First-principles data

With r2SCAN meta-GGA, we obtain for Sc₂NiSi₃ (Fmmm) a mean energy of a set of vacancies of 1.92 eV.

With r²SCAN+rVV10, we obtain for ScAlB4 (P6/mmm) a bulk modulus of 201 GPa.

Calculations on ordered Mg₂Hf₀.₅Ti₂.₅O₈ (Cm) with r²SCANh yield a net moment of 0.0 μB/atom.

Calculations on a Pd₃Sb₂S₂(001) slab (C2/m) with r2SCAN meta-GGA yield an adsorption energy of O by r2SCAN of 1.19 eV, an adsorption energy of CO by r2SCAN of -0.37 eV and an adsorption energy of O less that of CO by r2SCAN of 1.558 eV.

With r2SCAN meta-GGA, we obtain for CuScW₂O₈ (P2/c) a density of 7.42 g/cm³, an energy above competing phases of 8 meV/atom and a cohesive energy of 6.30 eV/atom.

Calculations on CaSi₂B₂O₈ (P1̄) with r2SCAN meta-GGA yield an electronic permittivity of 3.19, a lowest optical vibration at Γ of 97 cm⁻¹ and a highest vibration at Γ, with the longitudinal shift of 1273 cm⁻¹.

Calculations on ScTiSn (I4/mmm) with r2SCAN meta-GGA yield a density of 5.37 g/cm³, an energy above competing phases of 16 meV/atom, a cohesive energy of 4.54 eV/atom and a states at Fermi level of 0.59 per eV per atom.

Calculations on ordered Ba₀.₅Sr₀.₅ZrO₃ (I4mm) with r2SCAN meta-GGA yield a volume of 15 Å³/atom.

With r2SCAN meta-GGA, we obtain for Pr2CuAg (P4/mmm) a bulk modulus of 60 GPa.

With r2SCAN meta-GGA, we obtain for Ta₅Ga₃ (I4/mcm) a shear modulus of 94 GPa and a Young's modulus of 242 GPa.

With r2SCAN meta-GGA, we obtain for a (001) slab of LaBi (lanthanum bismuthide) (Fm3̄m) a work function of 3.8 eV.

Calculations on Heusler Mn₂VGe with DFT (PBEsol) yield a mean surface energy of the equilibrium shape of 2.51 J/m², a flatness of the equilibrium shape of 1, an elongation of the equilibrium shape of 1, a sphericity of the equilibrium shape of 0.95 and a formation energy of a 5 nm particle of -0.078 eV per atom.